Simulation summary

We ran DFT-PBEsol on AlIn3NP3 (space group Cm, no. 8) (+1.2% shear strain between [100] and [010]) (remark: without LO-TO splitting) and found that its highest phonon wavenumber at q = 0 (without LO–TO splitting) is 651 cm^-1.
We ran r2SCAN+D3(BJ) on Li2H4O2BrI (space group Pmm2, no. 25) (remark: without LO-TO splitting) and found that its highest phonon wavenumber at q = 0 (without LO–TO splitting) is 3580 cm^-1.